Within r2SCAN+rVV10, the short-circuited TiC(111)/Pca2_1-Hf0.5Zr0.5O2(001)/TiC(111) heterostructure with each electrode terminated by its Ti plane (8 cation planes thick, ordered alloy, rock-salt TiC strained to fit the film, abrupt single-domain model, polarization counted from cubic fluorite, polarized from bottom to top, with one O moved from the film's outermost layer into the electrode at the bottom interface, one per 79 Å², neutral cell) (remark: not checked against measurements; an electrode reconstructed; the defect may be spread over several sites; the film became distorted at an interface) is found to have a number of electrons accepted from the defect by the atoms of the bottom electrode itself, from Bader charge analysis of 0.27, a number of electrons accepted from the defect by the atoms of the top electrode itself, from Bader charge analysis of 0.07, a q_Bader of the moved O of -1.42 e and a depth of the moved O beyond the electrode's interfacial metal plane of 1.09 Å.